{"compound": "Rb₂Mg₂SbBi", "space_group": "P4mm", "system": "-2% uniaxial strain along [001]", "method": "PBE", "total energy per atom referenced to zero strain [meV/atom]": 1.031, "σ (uniaxial, tension positive) [GPa]": -0.459}
{"compound": "ordered AlP₀.₅As₀.₅", "space_group": "P3m1", "system": "+2.4% shear strain between [0001] and [1-100]", "method": "PET-OMat-S+D3(BJ) (machine-learned potential)", "total energy per atom referenced to zero strain [meV/atom]": 1.363, "shearing stress (τ) [GPa]": 0.856}
{"compound": "CoCl₂", "system": "ultrathin sheet, +1.2% biaxial strain in its plane", "method": "PET-OMat-S (machine-learned potential)", "total energy per atom referenced to zero strain [meV/atom]": 1.627, "average in-plane stress σ2D (+ tensile, − compressive) [N/m]": 0.616}
{"compound": "BaSrRu2O6", "space_group": "Amm2", "system": "+1% biaxial strain in the (010) plane, other dimensions held", "method": "SevenNet-l3i5 (machine-learned potential)", "total energy per atom referenced to zero strain [meV/atom]": 2.509, "average in-plane stress (σxx + σyy)/2 (tensile > 0) [GPa]": 3.006}